## Sr₃TiSiO₇ [I4mm]
MACE-MPA-0+D3(BJ) (machine-learned potential) results
formation energy: -3.20 eV/atom